1. triclinic K2CdSbS4H (space group P-1), (001) slab, top layer K, then Sb: r²SCAN+rVV10 Δz of surface K (positive away from the slab center) -0.30 Å
2. tetragonal Cu2MgY2 (space group P4/mbm), (100) slab, top layer Y, then Cu: DFT (r2SCAN) Δz of surface Y (positive away from the slab center) -0.14 Å
3. orthorhombic Al3Au2IrZr2Hf (space group Amm2), (010) slab, top layer Zr, then Au: DFT (r2SCAN) Δz of surface Zr (positive away from the slab center) -0.21 Å
4. monoclinic CuLa4O7 (space group C2/m), (20-1) slab, top layer O, then La: DFT (r2SCAN) Δz of surface O (positive away from the slab center) -0.13 Å
5. BaPb (space group Cmcm), (110) surface, ending in Ba over Pb: DFT (r2SCAN) Δz of surface Ba (positive away from the slab center) -0.26 Å
6. hexagonal AlMnSm3S7 (space group P6_3), (10-10) slab, top layer half a plane of Mn, then 2 S: DFT (r2SCAN) Δz of surface Mn (positive away from the slab center) -0.37 Å
7. orthorhombic GeF2 (space group Pnma), (110) slab, top layer Ge, then F: r²SCAN+rVV10 Δz of surface Ge (positive away from the slab center) -0.47 Å
8. beta-Bi2O3, (101) slab, top layer Bi, then O: DFT (r2SCAN) Δz of surface Bi (positive away from the slab center) -0.15 Å